cubic Cs₂F₆RbSc (Fm3̄m), at the lattice parameters of Cs₂RbAlF₆ by DFT (PBEsol) → softest optical mode frequency at q = 0 (negative if unstable) -67.76 cm-1, mean electronic dielectric constant ε∞ 2.460, long-wavelength refractive index n∞ averaged over polarisation directions 1.568, ne − no 0.000
hcp Al (P63/mmc), +0.8% uniaxial strain along [0001] by HISS → softest optical mode frequency at q = 0 (negative if unstable) 146.8 cm-1
monoclinic GaIn₃Sb₄ (Pm) by PET-MAD-S 1.6+D3(BJ) (machine-learned potential) → softest optical mode frequency at q = 0 (negative if unstable) 32.76 cm-1
tetragonal HO₃ScSr₂ (I4mm) by DFT (PBEsol) → softest optical mode frequency at q = 0 (negative if unstable) 52.55 cm-1, mean electronic dielectric constant ε∞ 4.160, long-wavelength refractive index n∞ averaged over polarisation directions 2.040, ne − no -0.018